Compound	Symmetry	Functional	Formation energy [eV per atom]
rhombohedral Ba6Cu3Sn3SbTe16	#161	HSE06 hybrid DFT	-0.95
tetragonal ordered CuGa0.5Al1.5	#115	r2SCAN meta-GGA	-0.19
cubic ScNiZnAl	#216	r2SCAN meta-GGA	-0.50
orthorhombic CoPt3	#65	r2SCAN meta-GGA	-0.11
cubic ordered CdTe0.875Se0.125	#216	r²SCAN+rVV10	-0.54
Mg3Cd5SbN	Cm	r2SCAN meta-GGA	-0.34
tetragonal CoPt2	#139	r2SCAN meta-GGA	-0.15
monoclinic HgCd2ZnAs4	#4	HSE06 hybrid DFT	-0.09